Q: What does r2SCAN on r2SCAN+rVV10 geometries give for a freestanding (100)-oriented Hf₀.₅Zr₀.₅O₂ thin film 6 cation layers thick, cut from the ferroelectric orthorhombic Pca2_1 phase (polarization on c, alternating Hf and Zr layers, (1×2) cell, bare surfaces, 1 Zn-for-Hf substitution and 1 O vacancy per 51 Å² cell, dopants in the middle layers) (remark: not checked against measurements; the doped film is only metastable; includes a rearrangement of a face)?
A: The solution energy (taking up wurtzite ZnO and giving off monoclinic HfO2) is 1.502 eV per Zn.

Q: What does LDA on r2SCAN+rVV10 geometries give for the 6-cation-layer rutile (P42/mnm) TiO₂(110) slab in vacuum (p(2×1), clean surfaces, 1 substitutional Zn at Ti sites with 1 O vacancy per 38 Å² cell, dopants in the middle of the film) (remark: not checked against measurements)?
A: The solution energy (taking up wurtzite ZnO and giving off rutile TiO2) is 1.507 eV per Zn and the magnitude of the change on doping in the vacuum-level step is 0.29 eV.